FeB-type HfSi(100) surface (Pnma), 3.4 Å film by LDA (remark: doubtful: it includes the strain energy of another functional's geometry) → surface energy γ 2.8 J/m^2
ferroelectric LiTaO3(11-20) surface, 5.1 Å film by SevenNet-0+D3(BJ) (machine-learned potential) → surface energy γ 1.3 J/m^2